Simulation summary

| compound | case | theory | remark | Zr 3d5/2 XPS binding energy referred to the vacuum level of the surface before adsorption and calibrated to a single measured peak [eV] |
|---|---|---|---|---|
| hydroxylated monoclinic ZrO2(-111), with 4.5 bridging OH per nm² | surface Zr atom (bonded to 7 O; 1.6 Å below the adsorbate-free surface's top heavy atom) beside reacted HCOOH (split into CHO2 (on Zr) and H (on O)), coverage 0.75 per nm² | PBEsol ΔSCF on r2SCAN+rVV10 geometries | its lab check passed, but had no case like this; its calibration, in a metal, may not carry over; other products may be lower; less sure for a transition metal in a compound | 185.58 |